First-principles data

IrOs$_3$Sc$_2$ (P6$_3$/mmc); r2SCAN; calculated electronic band gap 0.00 eV
InBiO$_4$ (Cmmm); r²SCANh; calculated electronic band gap 0.69 eV